Simulation summary

At the BLYP level, a cobalt-for-ruthenium substitution (CoRu) in Ba₂LaRuO₆ (space group P-1) (1 in 4) (remark: not the ground state; doubtful: the moment doesn't fit the electron count, so bands are partly filled on this k-mesh) shows a total spin magnetic moment of the cell of 10.19 μB and a maximum site-projected spin moment of 1.778 μB.

According to r2SCAN+rVV10, a titanium-for-bismuth substitution (TiBi) in GeBi₂Se₄ (space group R-3m) (1 in 8) has a total spin magnetic moment of the cell of 1 μB and a maximum site-projected spin moment of 0.904 μB.

At the DFT (r2SCAN) level, a cobalt-for-iron substitution (CoFe) in LiFeO₃ (space group R-3) (1 in 8) shows a total spin magnetic moment of the cell of 1 μB and a maximum site-projected spin moment of 2.463 μB.

At the r2SCAN+D3(BJ) level, neutral antisite sulfur on the gold sublattice (SAu) in AuHS (space group Aem2) (48-atom cell) (remark: doubtful) shows a total spin magnetic moment of the cell of 0.223 μB and a maximum site-projected spin moment of 0.077 μB.

At the MGGAC level, Na substituting for Sc (site 1 of 2) in Y3ScO6 (space group R-3) (1 in 4) shows a total spin magnetic moment of the cell of 2 μB and a maximum site-projected spin moment of 0.177 μB.

At the DFT (r2SCAN) level, Cd substituting for In (next to 1 As and 3 Sb) in InAlAsSb (space group R3m) (1 in 8) (remark: doubtful: the moment doesn't fit the electron count, so bands are partly filled on this k-mesh) shows a total spin magnetic moment of the cell of 0.564 μB and a maximum site-projected spin moment of 0.068 μB.

At the AK13 level, an antimony-for-selenium substitution (SbSe) (next to 4 Cd) in ordered Mg₀.₂Cd₀.₈Se (space group I-4) (1 in 15) shows a total spin magnetic moment of the cell of 0.997 μB and a maximum site-projected spin moment of 0.290 μB.

At the r2SCAN+D3(BJ) level, a barium-for-lutetium substitution (BaLu) (site 2 of 3) in La₂YLu₃O₉ (space group P3m1) (1 in 9) shows a total spin magnetic moment of the cell of 1 μB and a maximum site-projected spin moment of 0.175 μB.

At the DFT (r2SCAN) level, Hf substituting for Hg in stannite Cu2HgSiTe4 (space group I-42m) (1 in 5) (remark: doubtful) shows a total spin magnetic moment of the cell of 0.500 μB and a maximum site-projected spin moment of 0.308 μB.

At the DFT-LDA level, a tungsten-for-gallium substitution (WGa) in 2H beta-gallium(II) selenide (1 in 16) (remark: doubtful: the moment doesn't fit the electron count, so bands are partly filled on this k-mesh) shows a total spin magnetic moment of the cell of 0.778 μB and a maximum site-projected spin moment of 0.454 μB.

At the r2SCAN+D3(BJ) level, a neutral vacancy on the carbon sublattice (VC) in Y₂CI₂ (space group P-3m1) (45-atom cell) (remark: doubtful) shows a total spin magnetic moment of the cell of 0.499 μB and a maximum site-projected spin moment of 0.015 μB.

At the DD-r2SCANH level, a neutral vacancy on the aluminum sublattice (VAl) in Ba₂SrAl₂As₄ (space group P-1) (36-atom cell) (remark: doubtful) shows a total spin magnetic moment of the cell of 1 μB.

At the BLYP level, a tungsten-for-tantalum substitution (WTa) (site 2 of 2) in LaLuTa₂O₈ (space group P2) (1 in 4) shows a total spin magnetic moment of the cell of 1 μB and a maximum site-projected spin moment of 0.647 μB.

According to DFT (PBEsol), an oxygen-for-hydrogen substitution (OH) in cubic potassium hexahydridosilicate (space group Fm-3m) (1 in 24) (remark: doubtful) has a total spin magnetic moment of the cell of 0.396 μB and a maximum site-projected spin moment of 0.025 μB.

At the DFT-LDA level, neutral antisite zinc on the yttrium sublattice (ZnY) (8-fold site) in Y₄FeZn₃ (space group P4/mmm) (32-atom cell) (remark: doubtful) shows a total spin magnetic moment of the cell of 5.309 μB.

According to DFT (PBEsol), a gallium-for-lead substitution (GaPb) in Sr₄HgPb₂ (space group R-3m) (1 in 8) (remark: doubtful) has a total spin magnetic moment of the cell of 0.270 μB and a maximum site-projected spin moment of 0.057 μB.